First-principles data

r2SCAN+D3(BJ) run on Pt4S2Se3Te3, Sb atom occupying a Te lattice site (Sb(Te)) (site 1 of 3) in a sheet, 1/6 substitution (remark: doubtful) finished: work function Φ = 4.58 eV
HSEsol run on Co3PtNi2 [P3m1] finished: computed bandgap = 0.00 eV
DFT-HSE06 run on In3Ga3As4Sb2 [Pm], neutral antisite In on the Ga sublattice (In(Ga)) (site 2 of 3), 24-atom simulation cell, with respect to the elemental phases (remark: doubtful: it includes the strain energy of another functional's geometry) finished: E_f = 0.11 eV
r2SCAN+SOC run on Sr2IrAuC [P4/mmm], Ba substituting for Sr, 1 in 12 (remark: doubtful: it includes the strain energy of another functional's geometry) finished: ΔE_sub = 0.21 eV
DFT-PBEsol run on CaAu5Ge2 [Immm] finished: density of states within about 0.4 eV of the Fermi energy = 0.334 states/eV per atom
r2SCAN+D3(BJ) run on RbKMgCl4 [I4mm], Cd atom occupying a Mg lattice site (Cd(Mg)), 1/5 substitution finished: computed maximum bandgap in the neighbourhood of the Fermi energy = 4.966 eV, computed energy separation between the highest filled and lowest empty states = 4.966 eV
PET-OMat-S (machine-learned potential) run on Ca8RhAg2 [C2/m] (remark: without LO-TO splitting) finished: highest optical phonon frequency at Γ = 188 cm-1
DFT-r2SCAN run on MnCo4Al5 [P4/mmm], (110) surface, 8.0 Å film finished: magnetic moment = 0.53 Bohr magnetons per atom
DFT (LDA) run on HfZrMoRh [F-43m] finished: density of states within about 0.4 eV of the Fermi energy = 0.846 states/eV per atom
TASK run on palmierite-type strontium orthovanadate, In atom occupying a Sr lattice site (In(Sr)) (10-fold site), 16.7% In substitution (remark: doubtful) finished: total spin moment ms of the cell = 1 Bohr magnetons
DFT-HSE06 run on Zr2Zn3Ga3 [Pmmm], Tl atom occupying a Ga lattice site (Tl(Ga)) (next to 2 Ga, 6 Zn and 4 Zr), 1/12 substitution finished: density of states within about 0.4 eV of the Fermi energy = 0.220 states/eV per atom
MACE-MPA-0 (machine-learned potential) run on Al3SbAs2 [Cmcm] finished: aggregate shear-wave velocity VS = 2.438 km/s, Debye temperature from elastic wave velocities = 299.4 K
WC run on Ge7SSe3Te3 [Cm], Bi atom occupying a Ge lattice site (Bi(Ge)) (site 2 of 7), 1/28 substitution (remark: doubtful: it includes the strain energy of another functional's geometry) finished: ΔE_sub = 0.64 eV
GFN1-xTB (tight binding) run on Ga2Al4P5Se [Cm], far pair finished: pair association energy (negative favors association) = -0.087 eV
HISS run on Mg3ZnAl(110) slab [C2/m], 12.5 Å thin film finished: work function Φ = 3.71 eV
GAM run on Sc4Zn(101) slab [I4/mmm], 12.7 Å thin film (remark: doubtful: it includes the strain energy of another functional's geometry) finished: surface energy per unit area = 1.67 J/m^2
mTASK run on Hf4ZrS2Se8 [P3m1], Ta atom occupying a Hf lattice site (Ta(Hf)) (site 4 of 4), 1/12 substitution finished: computed energy separation between the highest filled and lowest empty states = 0.000 eV
DFT-PBEsol run on TaCuGe [Pnma] (remark: without LO-TO splitting) finished: highest optical phonon frequency at Γ = 280 cm-1
DFT-HSE06 run on scheelite-type ScVO4 [I41/a], (101) surface, 13.2 Å film finished: CBM depth below vacuum = 3.34 eV
DFT-HSE06 run on TiW6 [R-3m], neutral W-on-Ti antisite, 28-atom cell finished: density of states within about 0.4 eV of the Fermi energy = 0.329 states/eV per atom
BEEF-vdW run on NiAuIn2 [P-3m1], (10-10) surface, 7.2 Å film (remark: doubtful: it includes the strain energy of another functional's geometry) finished: surface energy per unit area = 0.73 J/m^2
optB88-vdW run on Mg3YRhNi7 [Cm], Cd atom occupying a Mg lattice site (Cd(Mg)) (next to 1 Mg, 9 Ni, 3 Rh and 3 Y), 1/9 substitution (remark: doubtful: it includes the strain energy of another functional's geometry) finished: ΔE_sub = 0.49 eV
DFT-r2SCAN run on ScHfN2(11-20) slab [R-3m], 4.8 Å thin film finished: surface energy per unit area = 3.26 J/m^2
HSE12s run on ZnInNO [Pmc21] finished: computed maximum bandgap in the neighbourhood of the Fermi energy = 1.345 eV, computed energy separation between the highest filled and lowest empty states = 1.345 eV
HISS run on zinc telluride(11-20) slab [P6422], 7.1 Å thin film finished: computed bandgap = 1.55 eV [expt.: bulk ZnTe (F-43m): band gap 2.2 eV (approximate)]
DFT (LDA) run on InAl3P3As [C2], neutral Al vacancy (V(Al)) (next to 1 As and 3 P), 48-atom simulation cell, with respect to the elemental phases (remark: doubtful: it includes the strain energy of another functional's geometry) finished: E_f = 3.68 eV
DFT-r2SCAN run on LiBa5Nb4O15 [R-3m], neutral O vacancy (V(O)) (site 3 of 3), 25-atom simulation cell, with respect to the elemental phases finished: E_f = 6.54 eV
LC-ωPBE run on In2Al3P2As3 [C2], neutral native P interstitial (P(i)), 30 atoms per supercell finished: computed maximum bandgap in the neighbourhood of the Fermi energy = 5.262 eV, computed energy separation between the highest filled and lowest empty states = 5.262 eV, total spin moment ms of the cell = 1 Bohr magnetons, largest local spin magnetic moment μ_spin = 0.346 Bohr magnetons
DFT-r2SCAN run on Na3CrO4 [I-42m] finished: magnetic moment = 0.12 Bohr magnetons per atom
PET-OMAD-S (machine-learned potential) run on Zn3GeSb4 [I-42m], neutral Zn vacancy (site 1 of 2), 32-atom cell, from the pure elements finished: E_f = 1.15 eV
PBEsol+D3(BJ) run on Ga6Te5Se [Cm] finished: average electron effective mass = 0.21 m_e
DFT-r2SCAN run on PbCdBr2I2 [C2/m], neutral antisite Br on the I sublattice (Br(I)), 36-atom simulation cell, with respect to the elemental phases (remark: doubtful: it includes the strain energy of another functional's geometry) finished: E_f = -0.44 eV